First-principles data

beta-SiC | LDA | bulk modulus: 228 GPa [measured: bulk modulus = 225 GPa (β (3C), 298 K, from elastic constants)]
calcite CaCO$_{3}$, applied [1$\bar{1}$00]–[0001] shear of +2.25% | WC (remark: doubtful) | hole mass (harmonic mean over directions): 2.323 m_e